DFT results

formula  case  functional  remark  result
the aqueous cleavage of the Si-H bond of Si(SiH3)F2-H (a cluster model of silicon) by NH2O⁻  3 further explicit waters, etchant at 1 mol/L, associative path  ωB97M-V/SMD//B3LYP-D4  this method missed its lab check; the change with temperature is unreliable  Gibbs energy barrier at 80 °C (largest rise from the reactants or any minimum reached first, even off the path) 61.1 kJ/mol; log10 of the Eyring rate per bond in s⁻¹ (80 °C, 1 mol/L of etchant) 3.8
the aqueous oxidation of the Si-Si bond of SiF-Si at a corner of a ten-atom cage cut from silicon and capped with H, as on a (111) face (a cluster model of silicon) by HO2⁻  3 further explicit waters, etchant at 1 mol/L, multistep oxidation  ωB97M-V/SMD//B3LYP-D4  this method missed its lab check; the change with temperature is unreliable  Gibbs energy barrier at 80 °C (largest rise from the reactants or any minimum reached first, even off the path) 52.0 kJ/mol; log10 of the Eyring rate per bond in s⁻¹ (80 °C, 1 mol/L of etchant) 5.2
the aqueous cleavage of the Si-O bond of Si(OH)2-O in the ring Si(OH)2O(SiH2O)4 (a cluster model of SiO2) by HF2⁻  3 further explicit waters, etchant at 1 mol/L, associative path  ωB97M-V/SMD//B3LYP-D4  this method missed its lab check; the change with temperature is unreliable; rough, as its top isn't a saddle  Gibbs energy barrier at 80 °C (largest rise from the reactants or any minimum reached first) 49.5 kJ/mol; log10 of the Eyring rate per bond in s⁻¹ (80 °C, 1 mol/L of etchant) 5.6
V-O bond-breaking step in wet etching of V2O5 (modeled by the VO(OH)2-OVO(OH)2 cluster) by liquid water  hydrolysis in pure H₂O, 3 explicit waters in addition to the reactants  ωB97M-V/SMD//B3LYP-D4  this method missed its lab check; the change with temperature is unreliable; the metal has fewer neighbors than in many solids, so may react far more easily than its film; the metal may hold too few waters; ωB97M-V's barriers on metals are below measured ones; forms with a further bridge, which can be much lower, were left out  Gibbs energy barrier at 80 °C (largest rise from the reactants or any minimum reached first) 55.9 kJ/mol; log10 of the Eyring rate per bond in s⁻¹ (80 °C, in pure water) 4.6; Gibbs energy barrier at 160 °C (largest rise from the reactants or any minimum reached first) 71.9 kJ/mol; log10 of the Eyring rate per bond in s⁻¹ (160 °C, in pure water) 4.3
attack of aqueous F⁻, accompanied by NH4⁺, on SiCN (modeled by the Si(CH3)2(NH2)-NHSiH3 cluster) with rupture of the Si–N bond  explicit solvation by 3 extra waters, 1 molar etchant in preassociated form, associative channel  ωB97M-V/SMD//B3LYP-D4  this method missed its lab check; the change with temperature is unreliable; ωB97M-V's Si-N barriers are far below those from measured etch rates  Gibbs energy barrier at 80 °C (largest rise from the reactants or any minimum reached first) 77.3 kJ/mol; log10 of the Eyring rate per bond in s⁻¹ (80 °C, 1 mol/L of preassociated etchant) 1.4
the aqueous cleavage of the Si-Si bond of Si(SiH3)2(OH)-SiH3 (a cluster model of silicon) by OH⁻  no further explicit waters, etchant at 1 mol/L, associative path  ωB97M-V/SMD//B3LYP-D4  this method missed its lab check; the change with temperature is unreliable; with so few waters the barrier may be far off  Gibbs energy barrier at 80 °C (largest rise from the reactants or any minimum reached first) 59.3 kJ/mol; log10 of the Eyring rate per bond in s⁻¹ (80 °C, 1 mol/L of etchant) 4.1
oxidation by aqueous H2SO5 of the Si–Si bond in silicon modeled as a Si(SiH3)3–SiH3 cluster  one-step oxidation mechanism, with 3 additional explicit waters, etchant as a preformed complex at 1 M  ωB97M-V/SMD//B3LYP-D4  this method missed its lab check; the change with temperature is unreliable  Gibbs energy barrier at 80 °C (largest rise from the reactants or any minimum reached first) 143.1 kJ/mol; log10 of the Eyring rate per bond in s⁻¹ (80 °C, 1 mol/L of preassociated etchant) -8.3; Gibbs energy barrier at 130 °C (largest rise from the reactants or any minimum reached first) 152.7 kJ/mol; log10 of the Eyring rate per bond in s⁻¹ (130 °C, 1 mol/L of preassociated etchant) -6.9
aqueous-phase Si–C scission by NH2O⁻ in the Si(OH)2F-CH2SiH3 cluster model of SiC or SiCO  microsolvated by 3 extra waters, 1 mol/L etchant, associative route  ωB97M-V/SMD//B3LYP-D4  this method missed its lab check; the change with temperature is unreliable; B3LYP-D4 and ωB97M-V disagree, so the saddle may be misplaced  Gibbs energy barrier at 80 °C (largest rise from the reactants or any minimum reached first) 139.6 kJ/mol; log10 of the Eyring rate per bond in s⁻¹ (80 °C, 1 mol/L of etchant) -7.8